Relaxed structures from a DFT study of AlH3(N(CH3)3) adsorbed on Mo(110) precovered with 10.7 O per nm²

They can include metastable forms and reference structures, such as a clean host or a free molecule. Learned potentials proposed many of the starting structures, and made any amorphous part.

A slab (AlC3H12Mo64NO12), relaxed in rev-vdW-DF2 with the first 32 atoms held:
93
Lattice="10.9074 0 0 -3.6358 10.2836 0 0 0 27.5" pbc="T T F"
Mo 0 0 6
Mo 2.727 0 6
Mo 5.454 0 6
Mo 8.181 0 6
Mo -0.909 2.571 6
Mo 1.818 2.571 6
Mo 4.545 2.571 6
Mo 7.272 2.571 6
Mo -1.818 5.142 6
Mo 0.909 5.142 6
Mo 3.636 5.142 6
Mo 6.363 5.142 6
Mo -2.727 7.713 6
Mo 0 7.713 6
Mo 2.727 7.713 6
Mo 5.454 7.713 6
Mo 0.909 1.285 8.226
Mo 3.636 1.285 8.226
Mo 6.363 1.285 8.226
Mo 9.089 1.285 8.226
Mo 0 3.856 8.226
Mo 2.727 3.856 8.226
Mo 5.454 3.856 8.226
Mo 8.181 3.856 8.226
Mo -0.909 6.427 8.226
Mo 1.818 6.427 8.226
Mo 4.545 6.427 8.226
Mo 7.272 6.427 8.226
Mo -1.818 8.998 8.226
Mo 0.909 8.998 8.226
Mo 3.636 8.998 8.226
Mo 6.363 8.998 8.226
Mo 7.275 2.571 10.443
Mo 6.403 5.102 10.445
Mo 2.756 7.663 10.425
Mo 5.501 7.686 10.447
Mo 4.562 10.27 10.414
Mo 0 0.001 10.487
Mo 2.735 0.005 10.47
Mo 4.554 2.53 10.458
Mo -0.909 2.577 10.462
Mo 1.842 2.557 10.491
Mo 0.913 5.136 10.484
Mo 3.679 5.114 10.499
Mo 9.07 5.143 10.536
Mo -2.718 7.723 10.476
Mo 0.018 7.707 10.464
Mo 1.863 10.237 10.454
Mo 6.543 1.179 12.649
Mo 9.111 1.433 12.622
Mo 4.722 6.214 12.619
Mo 3.808 8.833 12.611
Mo 0.997 1.299 12.742
Mo 5.434 3.476 12.669
Mo 0.094 3.905 12.698
Mo 1.962 6.335 12.733
Mo -0.782 6.466 12.744
Mo 7.389 6.673 12.734
Mo 0.982 8.867 12.655
Mo -1.721 9.024 12.727
Mo 6.392 9.148 12.693
Mo 3.711 1.111 12.755
Mo 2.779 3.753 12.766
Mo 7.974 4.082 12.906
O 6.286 5.096 13.652
O 9.413 3.09 13.785
O 10.362 0.508 13.878
O 1.332 2.922 13.945
O 3.324 5.406 13.885
O 0.512 5.517 13.94
O -0.415 8.104 13.948
O 2.262 0.361 13.982
O 4.066 2.742 13.972
O 8.697 5.717 13.954
O 2.284 8.034 14.028
O 7.681 8.262 13.953
H 1.069 10.277 13.959
H 4.458 9.062 14.361
H 6.682 1.161 14.556
Al 2.737 9.714 14.697
H 0.075 10.136 16.074
H 0.892 7.894 16.24
H 4.786 1.25 16.367
N 2.092 9.622 16.554
C 4.532 0.233 16.696
H 2.563 7.553 16.765
C 1.703 8.22 16.904
H 7.096 0.839 17.179
H 4.06 9.442 17.343
C 3.184 10.096 17.452
H 4.225 0.247 17.754
H 1.371 8.196 17.953
H 2.838 10.074 18.497

A slab (AlC3H12Mo64NO12), relaxed in rev-vdW-DF2 with the first 32 atoms held:
93
Lattice="10.9074 0 0 -3.6358 10.2836 0 0 0 27.5" pbc="T T F"
Mo 0 0 6
Mo 2.727 0 6
Mo 5.454 0 6
Mo 8.181 0 6
Mo -0.909 2.571 6
Mo 1.818 2.571 6
Mo 4.545 2.571 6
Mo 7.272 2.571 6
Mo -1.818 5.142 6
Mo 0.909 5.142 6
Mo 3.636 5.142 6
Mo 6.363 5.142 6
Mo -2.727 7.713 6
Mo 0 7.713 6
Mo 2.727 7.713 6
Mo 5.454 7.713 6
Mo 0.909 1.285 8.226
Mo 3.636 1.285 8.226
Mo 6.363 1.285 8.226
Mo 9.089 1.285 8.226
Mo 0 3.856 8.226
Mo 2.727 3.856 8.226
Mo 5.454 3.856 8.226
Mo 8.181 3.856 8.226
Mo -0.909 6.427 8.226
Mo 1.818 6.427 8.226
Mo 4.545 6.427 8.226
Mo 7.272 6.427 8.226
Mo -1.818 8.998 8.226
Mo 0.909 8.998 8.226
Mo 3.636 8.998 8.226
Mo 6.363 8.998 8.226
Mo -0.003 7.702 10.448
Mo 2.733 7.684 10.407
Mo 5.489 7.685 10.415
Mo 4.556 10.282 10.427
Mo 1.862 2.542 10.502
Mo 4.599 2.529 10.514
Mo -0.891 2.561 10.486
Mo 7.28 2.57 10.464
Mo -1.811 5.139 10.475
Mo 0.921 5.127 10.483
Mo 3.664 5.128 10.476
Mo 6.386 5.13 10.469
Mo -2.713 7.7 10.475
Mo -3.619 10.259 10.479
Mo -0.871 10.259 10.498
Mo 1.86 10.262 10.46
Mo 3.755 8.871 12.54
Mo 9.192 1.309 12.644
Mo 1.842 6.294 12.643
Mo 4.537 6.339 12.647
Mo 1.057 1.247 12.727
Mo 2.826 3.729 12.734
Mo 0.092 3.798 12.75
Mo 5.543 3.795 12.717
Mo 8.268 3.87 12.72
Mo -0.862 6.363 12.72
Mo 7.265 6.447 12.745
Mo 1.015 8.826 12.674
Mo -1.721 8.934 12.725
Mo 6.419 9.036 12.658
Mo 3.793 1.135 12.802
Mo 6.585 1.249 12.816
O 2.322 0.302 13.94
O 10.442 0.371 13.861
O 4.145 2.792 13.924
O 1.404 2.87 13.947
O 6.865 2.946 13.927
O 9.559 2.894 13.903
O 0.47 5.453 13.921
O 3.149 5.456 13.882
O 5.835 5.509 13.894
O 8.614 5.502 13.917
O -0.421 8 13.93
O 7.658 8.095 13.9
H 1.007 10.151 14.039
H 4.227 8.648 14.328
H 6.741 0.814 14.728
Al 2.64 9.483 14.688
H 1.245 7.085 15.82
H 0.063 9.136 16.128
H 2.991 6.959 16.186
C 2.04 7.401 16.51
N 2.143 8.896 16.503
H 4.51 0.3 16.808
C 0.813 9.487 16.849
H 4.149 8.905 17.199
H 6.891 0.154 17.454
H 1.799 7.066 17.531
C 3.18 9.342 17.474
H 0.531 9.17 17.865
H 2.905 9.01 18.488

A slab (AlC3H12Mo64NO12), relaxed in rev-vdW-DF2 with the first 32 atoms held:
93
Lattice="10.9074 0 0 -3.6358 10.2836 0 0 0 27.5" pbc="T T F"
Mo 0 0 6
Mo 2.727 0 6
Mo 5.454 0 6
Mo 8.181 0 6
Mo -0.909 2.571 6
Mo 1.818 2.571 6
Mo 4.545 2.571 6
Mo 7.272 2.571 6
Mo -1.818 5.142 6
Mo 0.909 5.142 6
Mo 3.636 5.142 6
Mo 6.363 5.142 6
Mo -2.727 7.713 6
Mo 0 7.713 6
Mo 2.727 7.713 6
Mo 5.454 7.713 6
Mo 0.909 1.285 8.226
Mo 3.636 1.285 8.226
Mo 6.363 1.285 8.226
Mo 9.089 1.285 8.226
Mo 0 3.856 8.226
Mo 2.727 3.856 8.226
Mo 5.454 3.856 8.226
Mo 8.181 3.856 8.226
Mo -0.909 6.427 8.226
Mo 1.818 6.427 8.226
Mo 4.545 6.427 8.226
Mo 7.272 6.427 8.226
Mo -1.818 8.998 8.226
Mo 0.909 8.998 8.226
Mo 3.636 8.998 8.226
Mo 6.363 8.998 8.226
Mo 4.543 2.512 10.444
Mo 7.282 2.581 10.42
Mo 0.015 7.7 10.435
Mo 1.866 10.23 10.444
Mo 4.583 10.256 10.446
Mo 0.01 0.013 10.475
Mo -0.912 2.585 10.471
Mo 1.839 2.558 10.479
Mo 0.92 5.129 10.469
Mo 3.646 5.097 10.461
Mo 6.38 5.104 10.46
Mo 9.067 5.166 10.536
Mo 2.785 7.665 10.454
Mo 5.49 7.674 10.476
Mo 8.158 7.734 10.518
Mo -0.902 10.281 10.454
Mo 6.523 1.2 12.57
Mo 4.61 6.08 12.63
Mo -0.851 6.458 12.642
Mo 1.029 8.92 12.552
Mo 1.007 1.332 12.72
Mo 9.109 1.468 12.651
Mo 5.418 3.501 12.66
Mo 0.082 3.888 12.695
Mo 1.873 6.362 12.731
Mo 3.924 8.874 12.735
Mo -1.635 9 12.729
Mo 6.497 9.297 12.748
Mo 3.724 1.11 12.768
Mo 2.763 3.74 12.751
Mo 7.962 4.113 12.847
Mo 7.205 6.765 12.944
O 6.292 5.043 13.72
O 5.445 7.68 13.662
O 9.375 3.14 13.798
O 10.402 0.613 13.936
O 3.172 5.382 13.92
O 0.399 5.565 13.904
O 8.648 5.813 13.901
O 2.258 0.365 13.961
O 4.067 2.747 13.971
O 1.312 2.938 13.957
O 2.261 8.047 13.995
O 7.87 8.367 14.003
H 0.668 9.929 14.085
H 6.366 1.278 14.447
H 4.103 9.517 14.486
Al 2.409 9.835 14.626
H 3.588 0.364 16.173
H 0.394 8.276 16.202
H 4.898 1.536 16.479
N 1.868 9.774 16.522
H 2.006 7.649 16.633
C 4.487 0.561 16.772
C 1.274 8.439 16.838
H 7.15 0.7 17.104
H 3.809 9.219 17.182
C 3.073 10.012 17.365
H 4.23 0.568 17.843
H 0.976 8.418 17.898
H 2.786 10.013 18.428

A slab (AlC3H12Mo64NO12), relaxed in rev-vdW-DF2 with the first 32 atoms held:
93
Lattice="10.9074 0 0 -3.6358 10.2836 0 0 0 27.5" pbc="T T F"
Mo 0 0 6
Mo 2.727 0 6
Mo 5.454 0 6
Mo 8.181 0 6
Mo -0.909 2.571 6
Mo 1.818 2.571 6
Mo 4.545 2.571 6
Mo 7.272 2.571 6
Mo -1.818 5.142 6
Mo 0.909 5.142 6
Mo 3.636 5.142 6
Mo 6.363 5.142 6
Mo -2.727 7.713 6
Mo 0 7.713 6
Mo 2.727 7.713 6
Mo 5.454 7.713 6
Mo 0.909 1.285 8.226
Mo 3.636 1.285 8.226
Mo 6.363 1.285 8.226
Mo 9.089 1.285 8.226
Mo 0 3.856 8.226
Mo 2.727 3.856 8.226
Mo 5.454 3.856 8.226
Mo 8.181 3.856 8.226
Mo -0.909 6.427 8.226
Mo 1.818 6.427 8.226
Mo 4.545 6.427 8.226
Mo 7.272 6.427 8.226
Mo -1.818 8.998 8.226
Mo 0.909 8.998 8.226
Mo 3.636 8.998 8.226
Mo 6.363 8.998 8.226
Mo 0.008 0.024 10.443
Mo 4.545 2.508 10.44
Mo 7.28 2.569 10.43
Mo 0.012 7.705 10.442
Mo 4.591 10.25 10.446
Mo 1.833 2.566 10.48
Mo 9.989 2.588 10.474
Mo 0.915 5.133 10.48
Mo 3.648 5.095 10.474
Mo 6.387 5.107 10.462
Mo 9.064 5.146 10.524
Mo -2.726 7.724 10.481
Mo 2.776 7.664 10.479
Mo 5.488 7.678 10.451
Mo 1.875 10.219 10.45
Mo -0.899 10.281 10.468
Mo 6.548 1.168 12.571
Mo 4.638 6.059 12.646
Mo -1.704 9.076 12.648
Mo 3.742 1.122 12.744
Mo 1.01 1.346 12.724
Mo 9.122 1.456 12.652
Mo 5.433 3.474 12.661
Mo 0.074 3.926 12.714
Mo -0.817 6.51 12.693
Mo 3.95 8.812 12.729
Mo 1.009 8.865 12.654
Mo 6.542 9.269 12.696
Mo 2.771 3.735 12.763
Mo 7.983 4.097 12.848
Mo 1.928 6.32 12.753
Mo 7.239 6.719 12.808
O 6.294 5.004 13.707
O 5.614 7.672 13.651
O 9.383 3.12 13.812
O 2.253 0.362 13.945
O 10.415 0.547 13.926
O 3.226 5.361 13.949
O 0.445 5.549 13.934
O 8.615 5.816 13.883
O -0.47 8.127 13.905
O 4.074 2.738 13.974
O 1.321 2.951 13.966
O 2.321 8.043 14.038
H 0.908 10.18 14.006
H 6.503 1.243 14.465
H 4.229 9.444 14.5
Al 2.566 9.808 14.674
H 3.605 0.279 16.066
H 0.487 8.213 16.126
H 4.864 1.503 16.391
N 1.893 9.76 16.526
C 4.471 0.524 16.696
H 2.077 7.643 16.699
C 1.309 8.416 16.827
H 7.091 0.746 17.206
H 3.807 9.276 17.314
C 3.033 10.044 17.443
H 4.166 0.554 17.754
H 0.936 8.413 17.863
H 2.679 10.037 18.486

A slab (AlC3H12Mo64NO12), relaxed in rev-vdW-DF2 with the first 32 atoms held:
93
Lattice="10.9074 0 0 -3.6358 10.2836 0 0 0 27.5" pbc="T T F"
Mo 0 0 6
Mo 2.727 0 6
Mo 5.454 0 6
Mo 8.181 0 6
Mo -0.909 2.571 6
Mo 1.818 2.571 6
Mo 4.545 2.571 6
Mo 7.272 2.571 6
Mo -1.818 5.142 6
Mo 0.909 5.142 6
Mo 3.636 5.142 6
Mo 6.363 5.142 6
Mo -2.727 7.713 6
Mo 0 7.713 6
Mo 2.727 7.713 6
Mo 5.454 7.713 6
Mo 0.909 1.285 8.226
Mo 3.636 1.285 8.226
Mo 6.363 1.285 8.226
Mo 9.089 1.285 8.226
Mo 0 3.856 8.226
Mo 2.727 3.856 8.226
Mo 5.454 3.856 8.226
Mo 8.181 3.856 8.226
Mo -0.909 6.427 8.226
Mo 1.818 6.427 8.226
Mo 4.545 6.427 8.226
Mo 7.272 6.427 8.226
Mo -1.818 8.998 8.226
Mo 0.909 8.998 8.226
Mo 3.636 8.998 8.226
Mo 6.363 8.998 8.226
Mo 4.548 2.516 10.438
Mo 7.281 2.576 10.418
Mo -0.003 7.71 10.443
Mo 5.487 7.676 10.445
Mo 1.864 10.23 10.43
Mo 4.584 10.251 10.447
Mo 0.009 0.015 10.476
Mo -0.912 2.59 10.468
Mo 1.839 2.554 10.477
Mo 0.918 5.144 10.485
Mo 3.655 5.087 10.457
Mo 6.374 5.107 10.453
Mo 9.054 5.152 10.52
Mo 2.785 7.662 10.465
Mo 8.159 7.724 10.529
Mo -0.886 10.281 10.467
Mo 6.549 1.21 12.532
Mo 4.564 6.099 12.64
Mo 3.75 1.107 12.748
Mo 1.028 1.331 12.738
Mo 9.127 1.48 12.656
Mo 5.431 3.512 12.653
Mo 2.764 3.697 12.743
Mo 0.073 3.885 12.704
Mo 1.905 6.285 12.67
Mo -0.813 6.486 12.698
Mo 1.07 8.841 12.659
Mo 3.848 8.842 12.71
Mo -1.677 9.047 12.73
Mo 7.984 4.132 12.837
Mo 6.502 9.315 12.751
Mo 7.22 6.775 12.954
O 5.447 7.703 13.59
O 6.3 5.054 13.7
O 9.378 3.148 13.816
O 10.407 0.626 13.946
O 3.172 5.368 13.923
O 0.468 5.535 13.9
O 8.646 5.793 13.914
O -0.36 8.077 13.917
O 2.294 0.389 13.98
O 4.087 2.735 13.961
O 1.319 2.94 13.97
O 7.813 8.386 14.021
H 0.843 10.094 14.033
H 6.518 1.392 14.426
H 3.847 9.007 14.603
Al 2.502 10.011 14.631
H 3.513 0.171 16.079
H 0.673 8.186 16.077
H 4.613 1.527 16.446
N 1.888 9.882 16.507
H 2.348 7.802 16.581
C 4.346 0.496 16.717
C 1.488 8.463 16.76
H 6.917 1.034 17.214
H 3.867 9.625 17.236
C 3 10.276 17.414
H 4.045 0.452 17.776
H 1.155 8.361 17.805
H 2.677 10.178 18.462

A slab (AlC3H12Mo64NO12), relaxed in rev-vdW-DF2 with the first 32 atoms held:
93
Lattice="10.9074 0 0 -3.6358 10.2836 0 0 0 27.5" pbc="T T F"
Mo 0 0 6
Mo 2.727 0 6
Mo 5.454 0 6
Mo 8.181 0 6
Mo -0.909 2.571 6
Mo 1.818 2.571 6
Mo 4.545 2.571 6
Mo 7.272 2.571 6
Mo -1.818 5.142 6
Mo 0.909 5.142 6
Mo 3.636 5.142 6
Mo 6.363 5.142 6
Mo -2.727 7.713 6
Mo 0 7.713 6
Mo 2.727 7.713 6
Mo 5.454 7.713 6
Mo 0.909 1.285 8.226
Mo 3.636 1.285 8.226
Mo 6.363 1.285 8.226
Mo 9.089 1.285 8.226
Mo 0 3.856 8.226
Mo 2.727 3.856 8.226
Mo 5.454 3.856 8.226
Mo 8.181 3.856 8.226
Mo -0.909 6.427 8.226
Mo 1.818 6.427 8.226
Mo 4.545 6.427 8.226
Mo 7.272 6.427 8.226
Mo -1.818 8.998 8.226
Mo 0.909 8.998 8.226
Mo 3.636 8.998 8.226
Mo 6.363 8.998 8.226
Mo 7.295 2.557 10.438
Mo -0.884 10.279 10.446
Mo 1.847 10.265 10.434
Mo 4.577 10.262 10.447
Mo -0.857 2.549 10.485
Mo 1.852 2.544 10.477
Mo 4.53 2.569 10.466
Mo -1.793 5.131 10.479
Mo 0.953 5.118 10.464
Mo 3.682 5.106 10.501
Mo 6.37 5.144 10.462
Mo -2.697 7.707 10.492
Mo 0.014 7.698 10.465
Mo 2.753 7.686 10.483
Mo 5.469 7.705 10.478
Mo -3.616 10.276 10.475
Mo 6.448 1.232 12.531
Mo 3.784 1.254 12.643
Mo 8.316 3.858 12.623
Mo 1.031 1.107 12.729
Mo 9.123 1.244 12.711
Mo 0.118 3.771 12.658
Mo 1.922 6.382 12.659
Mo 4.675 6.404 12.74
Mo 7.337 6.351 12.732
Mo -1.787 8.902 12.666
Mo 0.883 8.943 12.668
Mo 6.413 8.943 12.729
Mo 3.667 8.95 12.706
Mo 2.772 3.822 12.802
Mo 5.643 3.792 12.758
Mo -0.75 6.305 12.758
H 4.97 0.313 13.701
O 9.56 2.909 13.847
O 10.47 0.317 13.901
O 7.618 0.41 13.896
O 1.378 2.806 13.883
O 8.707 5.427 13.898
O 3.185 5.477 13.906
O -0.473 7.972 13.895
O 2.198 8.041 13.868
O 7.758 8.013 13.891
O 4.977 8.059 13.927
O 5.924 5.467 13.984
O 4.032 2.834 14.143
H 6.583 3.012 14.207
Al 5.244 3.205 15.395
H 2.441 10.254 15.502
H 7.731 1.55 16.023
H 4.381 0.155 16.065
C 5.438 0.274 16.336
H 5.103 4.381 16.43
N 5.715 1.697 16.689
C 7.183 1.863 16.922
H 7.404 2.916 17.151
H 2.03 9.922 17.206
H 7.492 1.236 17.774
H 3.9 1.9 17.777
C 4.98 2.009 17.949
H 5.193 3.037 18.263
H 5.295 1.303 18.734

A slab (Mo64O12), relaxed in rev-vdW-DF2 with the first 32 atoms held:
76
Lattice="10.9074 0 0 -3.6358 10.2836 0 0 0 27.5" pbc="T T F"
Mo 0 0 6
Mo 2.727 0 6
Mo 5.454 0 6
Mo 8.181 0 6
Mo -0.909 2.571 6
Mo 1.818 2.571 6
Mo 4.545 2.571 6
Mo 7.272 2.571 6
Mo -1.818 5.142 6
Mo 0.909 5.142 6
Mo 3.636 5.142 6
Mo 6.363 5.142 6
Mo -2.727 7.713 6
Mo 0 7.713 6
Mo 2.727 7.713 6
Mo 5.454 7.713 6
Mo 0.909 1.285 8.226
Mo 3.636 1.285 8.226
Mo 6.363 1.285 8.226
Mo 9.089 1.285 8.226
Mo 0 3.856 8.226
Mo 2.727 3.856 8.226
Mo 5.454 3.856 8.226
Mo 8.181 3.856 8.226
Mo -0.909 6.427 8.226
Mo 1.818 6.427 8.226
Mo 4.545 6.427 8.226
Mo 7.272 6.427 8.226
Mo -1.818 8.998 8.226
Mo 0.909 8.998 8.226
Mo 3.636 8.998 8.226
Mo 6.363 8.998 8.226
Mo 2.755 7.707 10.442
Mo 5.489 7.687 10.428
Mo 1.849 10.262 10.434
Mo 4.56 10.259 10.442
Mo 1.853 2.546 10.496
Mo 4.583 2.543 10.486
Mo -0.895 2.558 10.482
Mo 7.282 2.554 10.469
Mo -1.812 5.137 10.483
Mo 0.926 5.133 10.482
Mo 3.667 5.136 10.485
Mo 6.382 5.132 10.477
Mo -2.711 7.699 10.477
Mo 0.019 7.709 10.469
Mo -3.62 10.256 10.484
Mo -0.87 10.257 10.486
Mo 3.685 8.963 12.55
Mo 1.054 1.236 12.722
Mo 3.821 1.154 12.724
Mo 6.521 1.215 12.664
Mo 9.209 1.302 12.652
Mo 2.823 3.736 12.723
Mo 0.094 3.789 12.745
Mo 5.554 3.797 12.726
Mo 8.267 3.851 12.725
Mo -0.874 6.348 12.725
Mo 1.841 6.308 12.652
Mo 4.526 6.396 12.684
Mo -1.729 8.924 12.726
Mo 1.028 8.873 12.665
Mo 6.386 9.027 12.684
Mo 7.253 6.441 12.759
O 2.403 0.286 13.881
O 10.466 0.357 13.862
O 4.168 2.78 13.881
O 6.869 2.777 13.871
O 1.414 2.856 13.927
O 9.573 2.883 13.896
O 0.473 5.439 13.896
O 3.152 5.439 13.863
O 5.832 5.485 13.886
O 8.604 5.485 13.92
O -0.329 8.024 13.871
O 7.68 8.098 13.886
